FrBaF3 (Pm-3m) by DFT (PBEsol) → mean clamped-ion dielectric constant 2.364, long-wavelength refractive index n_∞ averaged over polarisation directions 1.538, Δn (n_e − n_o) 0.000
TaCo2B2 (I4/mmm), (110) in-plane biaxial strain of -0.75% by HSE06 hybrid DFT → theoretical electronic band gap 0.0 eV
TaZrMn4 (F-43m) by rev-vdW-DF2+SOC → density of states within about 0.2 eV of the Fermi energy 1.321 states/eV per atom, largest local spin magnetic moment μ_spin 0.723 μB, maximum magnitude of the site-projected orbital moment 0.004 μB
MgRuSn (Pmmm) by HSE06 hybrid DFT (remark: without LO-TO splitting) → highest phonon wavenumber at q = 0 (without LO–TO splitting) 292 1/cm
RbY2InS4 (P-6m2), +2% biaxial (11-20) strain at constant perpendicular cell length by HSE06 hybrid DFT → theoretical smallest direct gap 3.058 eV
CuPt-ordered InGaP2 (R3m), (10-10) in-plane biaxial strain of +2% by r2SCAN meta-GGA → V/N 24 Å^3/atom
Al2PAs (P-4m2), at 4 GPa by DFT (PBEsol) (remark: without LO-TO splitting) → highest phonon wavenumber at q = 0 (without LO–TO splitting) 441 1/cm
CuPdAs (P4/nmm) by PET-MAD-S 1.6 (machine-learned potential) → V/N 15 Å^3/atom
Ge3SnC4 (Pm) by GFN1-xTB (tight binding) → V/N 14 Å^3/atom
Pt5S3Se5Te2 (P3m1) by rVV10 → V/N 22 Å^3/atom
SrCaTi2N4 (P4mm) by r2SCAN meta-GGA → V/N 14 Å^3/atom
Si4GeSn3 (Pmm2) by DFT (PBEsol) → density of states within about 0.2 eV of the Fermi energy 0.048 states/eV per atom, Voigt–Reuss–Hill shear modulus 38.36 GPa, VRH Young's modulus 96.15 GPa, Hill-averaged Poisson ratio 0.253, hardness (Vickers, empirical estimate) 5.792 GPa, longitudinal sound velocity v_l (polycrystalline) 5.109 km/s